Calculations on LiAl7 in P-6m2 with MACE-MPA-0 (machine-learned potential) (remark: without LO-TO splitting) yield an ω_max(Γ) of 337 cm⁻¹.